DFT (r2SCAN) gives GaNTi₃ (010) (Cmcm, No. 63) (1.5 Ga (out of 2 Ga) termination above 2 Ti) a work function of 4.3 eV.
DFT (r2SCAN) predicts that CoGeMn₂ (010) (Imm2, No. 44) (CoGeMn2 termination above CoGeMn2) has a work function of 4.5 eV.